DFT results

compound, case, theory, remark, E_vac − E_CBM [eV]
InBi2SbS6, 2D form, LDA, doubtful, 5.45
BiPb3Sb5Te12, 2D form, r2SCAN, -, 4.26
CoCl2, "2D form, ΔL/L_0 = +2% along the in-plane direction orthogonal to a shortest lattice vector, other dimensions clamped", PBE, -, 5.91
WZnO4, 2D form, PBEsol, -, 4.14